In4GaAl3N8 (Pm), neutral In vacancy (site 4 of 4), 32-atom cell, from the pure elements by HSE06 (remark: doubtful: it includes the strain energy of another functional's geometry) => energy of formation 6.4 eV
YGaGe (P3m1), neutral Ge-site vacancy, 24-atom supercell, elemental reference states by HSE06 (remark: doubtful: it includes the strain energy of another functional's geometry) => energy of formation 0.6 eV